Computed values

We ran HSE06 hybrid DFT on interstitial Cr in α-As2Te3 (C2/m) (remark: this charge state isn't settled) and found that its shortest Cr–Te separation, defect charge +2 is 2.76 angstrom and its shortest Cr–As separation, defect charge +1 is 2.52 angstrom.